Computed values

| formula | system | method | remark | result |
|---|---|---|---|---|
| SnS-type monolayer SnSiS2 with Si and S in the upper half and Sn and S in the lower half | structural relaxation initialized in a polar state | r2SCAN | not checked against measurements; another form is lower than the polar one | armchair lattice constant 4.843 Å; in-plane lattice constant along zigzag 3.560 Å; thickness from atomic positions (z_max − z_min) 2.71 Å; off-center displacement of the metal ions along the armchair axis 0.776 Å; in-plane 2D polarization 546 pC/m; electrostatic potential step ΔV (upper minus lower vacuum) -1.125 V |
| 1L SnSiSSe (SnS-type, top Si/S, bottom Sn/Se) | structural relaxation initialized in a polar state | PBEsol | not checked against measurements; another form is lower than the polar one | armchair lattice constant 4.659 Å; in-plane lattice constant along zigzag 3.675 Å; thickness from atomic positions (z_max − z_min) 2.71 Å; off-center displacement of the metal ions along the armchair axis 0.587 Å; electrostatic potential step ΔV (upper minus lower vacuum) -0.960 V |